orthorhombic Se4TaW (Pmma) by rVV10 => lowest zone-center optical phonon frequency (negative if imaginary) 17.69 cm^-1
monoclinic AuCuPd3 (001) (C2/c), 8.9 Å thick layer by r²SCAN => specific surface energy 1.37 J/m2
monoclinic ordered InP0.5As0.25Sb0.25 (Cm), Ge(P) (site 3 of 4), 1 out of 8 by HSE06 => substitution energy E_sub 1.49 eV
rhombohedral Cl2INa (R-3m), I(Na)⁰, relative to the pure elements, supercell of 28 atoms by SCAN+rVV10 (remark: doubtful: it includes the strain energy of another functional's geometry) => E_form 4.59 eV
monoclinic Au4Cu2Li3 (C2/m) by r²SCAN+SOC => average DOS within approximately ±0.4 eV of the Fermi level 0.249 states/eV per atom
monoclinic At2Pb (C2/m), Br(At), 1 out of 24 by r²SCAN+rVV10 => substitution energy E_sub -0.53 eV
tetragonal Al4FeMn (P4/mmm) by SevenNet-l3i5 (machine-learned potential) => E_f -0.34 eV per atom
monoclinic Ag2Mo3O16Te3 (C2), Te(i)⁰, 24 atoms/cell by HSE06 => calculated E_gap (HOMO-LUMO) 1.036 eV, net spin magnetic moment per cell 4 μ_B
ScPtIn2 (Cmcm), (001) surface, 3.8 Å film by PET-MAD-S 1.6 (machine-learned potential) => specific surface energy 1.26 J/m2
ordered Hf0.25Zr0.25Ti0.5Se2, Br(Se) (next to 2 Ti and 1 Zr) in a sheet, 1 out of 32 by rev-vdW-DF2 => calculated E_gap (HOMO-LUMO) 0.000 eV
cubic FeNb6Sn (Pm-3), Al(Fe), 1 out of 4 by PBEsol+DMFT => largest paramagnetic-state d-shell local moment at long times 0.651 μ_B, largest instantaneous d-shell moment m_inst 2.038 μ_B
Ba4Zr3O10 (I4/mmm), Na substituting for Ba (9-fold site), 1 in 8 by PBEsol (remark: doubtful: the moment doesn't fit the electron count, so bands are partly filled on this k-mesh) => net spin magnetic moment per cell 0.663 μ_B, maximum spin magnetic moment on a single atom 0.060 μ_B
CsAuTe2Se (C2/c), (110) surface, 11.6 Å film by HSE06 => CBM depth below vacuum 3.39 eV
tetragonal AgNiPt4 (101) (P4/mmm), 8.0 Å thick layer by HISS => magnetization M 0.43 μB per atom
orthorhombic ClKO2 (Cmcm), Te(Cl), 1 out of 8 by PBEsol => substitution energy E_sub -1.30 eV
trigonal InSe3Sn (P-31m), nanosheet, 2-layer by r²SCAN+rVV10 => cleavage energy 0.26 J/m2
orthorhombic perovskite LaO3Sc, Se(O) (4-fold site), 1 out of 24 by r²SCAN+D3(BJ) => substitution energy E_sub 5.22 eV
rhombohedral O9Te4 (R-3), Se(O) (site 2 of 3), 1 out of 18 by r²SCAN+D3(BJ) (remark: doubtful: a label or description may not fit the structure that was computed) => average distance from the dopant site to its 2 nearest neighbors 2.517 Å
CaZr4Zn5 (P4/mmm), (110) surface, 7.1 Å film by vdW-DF-C09 => average DOS within approximately ±0.2 eV of the Fermi level 1.031 states/eV per atom
monoclinic MoNiRu (010) (P2_1/m), 10.6 Å thick layer by r²SCAN+rVV10 => average DOS within approximately ±0.2 eV of the Fermi level 1.008 states/eV per atom
Cd3ZnTe4 (Pmc21), (110) surface, 8.6 Å film by HSE06 => average nearest-neighbor distance ⟨dNN⟩ 2.687 Å, extent of the slab's atomic coordinates along the surface normal 8.406 Å, separation of the closest pair of atoms 2.572 Å
orthorhombic Ag3NbSe2Te2 (Cmm2), Zn(Ag) (site 2 of 2), 1 out of 12 by HSE06 => calculated max. energy gap near EF 0.677 eV, calculated E_gap (HOMO-LUMO) 0.631 eV, net spin magnetic moment per cell 1 μ_B, maximum spin magnetic moment on a single atom 0.416 μ_B
hexagonal B2Fe3Zr (P6/mmm) by MS-B86bl => calculated electronic band gap 0.00 eV
tetragonal AlCuRu2 (P4/mmm) by PBEsol => average DOS within approximately ±0.4 eV of the Fermi level 0.888 states/eV per atom
Ni2AgSn, (100) film, about 9 Å thick ({0001} on the underlying hexagonal axes), with Sb for the outermost Sn by PBEsol => workfunction 4.59 eV
monoclinic AuNb4 (100) (C2/m), 13.4 Å thick layer by r²SCAN => average nearest-neighbor distance ⟨dNN⟩ 2.744 Å, extent of the slab's atomic coordinates along the surface normal 12.16 Å, separation of the closest pair of atoms 2.744 Å
orthorhombic Ba3Ge4 (Cmmm), Ge(i)⁰, 28-atom supercell, Ba-rich conditions by LDA (remark: doubtful: it includes the strain energy of another functional's geometry) => E_form 1.74 eV
MgV2O6 (C2/c), Cu substituting for Mg, 1 in 4 by r²SCAN => substitution energy E_sub 5.17 eV
La2PtPdP2 (P-6m2), As substituting for P (next to 3 Pd), 1 in 8 by HSE06 => substitution energy E_sub 0.13 eV
trigonal Ag5Al6AuSc6 (P3) by PBEsol => calculated electronic band gap 0.00 eV
tetragonal Ca2CuSb (I4/mmm) by r²SCAN => cell length a 5.261 Å, length of lattice vector c 7.398 Å, calculated density 4.305 g/cm³, average nearest-neighbor distance ⟨dNN⟩ 3.216 Å, average nearest-neighbor distance around Ca (CN = 8) 3.216 Å
trigonal AuInNi2Sb (P3m1), V(Au)⁰, relative to the pure elements, supercell of 45 atoms by PBEsol => E_form 0.85 eV